Q: What does HISS + one-dimensional multiphonon theory with HSE06 coupling give for a complex of nickel in an interstitial position and a substitutional boron impurity in diamond cubic Si in Fd-3m, cubic (M_tot = 1 μ_B at q = 0, M_tot = 0 μ_B at q = -1) (remark: from an extrapolated curve; other routes probably dominate; such values missed their lab check badly, and real capture can be far faster)?
A: The direct multiphonon capture cross-section at 300 K (hole capture at charge -1) is 5.3e-22 cm².

Task: estimate the r2SCAN result for P substituting for Ni at the coincidence interface of NiAl(110) with bcc Ta(110) (substituting on the most compressed Ni site, one solute atom per 0.70 nm², matched at 2:3 surface cells, rotated by 0°, Ta strained by 0.1% and 0.1%) (remark: not checked against measurements; an idealized interface, with no sites tried inside the Ta).
Answer: segregation energy from a substitutional site in bulk NiAl (negative if bound) 0.07 eV

Q: What does LAK + Boltzmann transport with a constant mean free path give for In3Lu5 in P63/mcm, hexagonal (after r2SCAN structural relaxation) (remark: the same calculation in r2SCAN missed its lab check; a lower, magnetic state may exist)?
A: The apparent carrier density from the size of the mean Hall coefficient at 295 K is 3.22 ×10²² cm⁻³ and the Hall mobility at 295 K per nm of mean free path is 0.789 cm²/(V s).

Task: estimate the HSE06 result for a bromine-on-oxygen substitution in beta-Ga2O3 (4i site, CN = 3 (Ga), d_avg = 1.91 Å, each μ equal to that of the pure element) (remark: not checked against measurements).
Answer: formation energy with Fermi level in mid gap 3.03 eV, most stable charge with Fermi level in mid gap 1 e, formation energy with Fermi level at valence band top (charge +2) 0.85 eV and formation energy with Fermi level at valence band top (charge +1) 0.92 eV

Q: What does HSE06 give for an O vacancy with added N near the interface of amorphous Al2O3 on amorphous InGaZnO4 (2.0 Å into the amorphous Al2O3 from interface 1) (remark: one site in one model; a lower structure may be missing; includes a wider rearrangement of the stack; not checked against measurements)?
A: The binding energy (positive if bound) relative to a free N atom (charge +2 before and after) is 2.77 eV, the binding energy (positive if bound) relative to a free N atom (Fermi level at the VBM of amorphous InGaZnO4) is 4.27 eV, the binding energy (positive if bound) relative to a free N atom (Fermi level at mid-gap of amorphous InGaZnO4) is 2.96 eV and the binding energy (positive if bound) relative to a free N atom (Fermi level at the CBM of amorphous InGaZnO4) is 5.27 eV.

Q: What does transition-state theory on r2SCAN+rVV10 give for the etch step (*O)2Si(OH)2 + HF(g) → (*O)SiF(OH)2 + *OH (HF breaking the Si-O back bond) on α-quartz SiO2(0001) with a geminal silanol density of 9.7 × 10^14 OH/cm² (cell area 1.44 nm²) (remark: this method missed its lab check on barriers)?
A: The log10 of the rate of crossing the barrier in s⁻¹ (from the gas at 1 Torr, per free site, 25 °C) is -14.4, the log10 of the rate of crossing the barrier in s⁻¹ (from the gas at 1 Torr, per free site, 250 °C) is -7.2, the log10 of the rate of crossing the barrier in s⁻¹ (from the gas at 1 Torr, per free site, 600 °C) is -3.3, the log10 of the rate constant of crossing the barrier in s⁻¹ (from the adsorbed state, 25 °C) is -13.2, the log10 of the rate constant of crossing the barrier in s⁻¹ (from the adsorbed state, 250 °C) is -2.1 and the log10 of the rate constant of crossing the barrier in s⁻¹ (from the adsorbed state, 600 °C) is 3.8.

Task: estimate the scalar-relativistic r2SCAN result for the isolated neutral B–Y diatomic system (lowest state identified, spin-unrestricted SCF).
Answer: net number of unpaired spins (0.9 Å apart) 0.00, net number of unpaired spins (1 Å apart) 0.00, net number of unpaired spins (1.1 Å apart) 0.00, net number of unpaired spins (1.2 Å apart) 0.00, net number of unpaired spins (1.3 Å apart) 0.00 and net number of unpaired spins (1.4 Å apart) 0.00

Task: estimate the PBEsol on HSE06 geometries result for an O vacancy (charge 0; 2.6 Å into the amorphous SiO2 from the interface; nearest its centre are Si at 1.2 Å, Si at 1.5 Å and O at 2.1 Å) in a stack of SiO2 on Si(001) under 1.5% biaxial tension (remark: atoms' shifts narrowly missed their lab check; one small model of the interface).
Answer: initial-state O 1s binding-energy shift caused by the defect (one atom 3.4 Å from the defect's centre) 0.05 eV, initial-state Si 2p binding-energy shift caused by the defect (one atom 3.4 Å from the defect's centre) 0.12 eV, initial-state O 1s binding-energy shift caused by the defect (one atom 3.7 Å from the defect's centre) 0.01 eV, initial-state Si 2p binding-energy shift caused by the defect (one atom 3.8 Å from the defect's centre) 0.04 eV, initial-state O 1s binding-energy shift caused by the defect (one atom 3.8 Å from the defect's centre) -0.05 eV and initial-state Si 2p binding-energy shift caused by the defect (mean over 3 atoms 3.9 Å from the defect's centre) 0.01 eV

Q: What does rev-vdW-DF2 give for CH3CHCHCH2* → CH2CHCHCH2* + H* on Ir(211)?
A: The C-H distance in the transition state (breaking bond) is 1.50 Å, the magnitude of the transition state's imaginary frequency (rigid slab) is 843 cm-1, the net Bader charge on the adsorbate in the transition state is -0.06 e and the zero-point correction to the forward barrier is -0.14 eV.

Task: estimate the PBE0-D3(BJ)//ωB97X-D3(BJ) result for the gas-phase dissociative ionization e⁻ + CCl2 → CCl⁺ + Cl + 2 e⁻.
Answer: thermochemical threshold energy at 0 K 12.43 eV

Task: estimate the harmonic transition-state theory on RPBE//rev-vdW-DF2 result for the surface dissociation step AlH(CH2CHCH2)* + * → Al(CH2CHCH2)* + H* on Al/Ir-terminated IrAl(110).
Answer: log10 of the forward rate constant in s⁻¹ (200 °C) 11.6, log10 of the forward rate constant in s⁻¹ (300 °C) 11.9, log10 of the forward rate constant in s⁻¹ (400 °C) 12.0 and log10 of the backward rate constant in s⁻¹ (300 °C, per site at unit coverages) 10.0

Task: estimate the rev-vdW-DF2//r2SCAN+rVV10 result for the reaction HBr(g) → HBr(surface, split or whole) on HBr-adsorbed MgO(100) (surface density 11.4 HBr nm⁻², no preadsorbed species) (cell area 1.41 nm²) (remark: not checked against measurements; a rebuilt layer, which a real surface needn't reach).
Answer: mean reaction energy (from zero up to this coverage) -0.96 eV and mean reaction energy (from 8.5 per nm² up to this coverage) -0.41 eV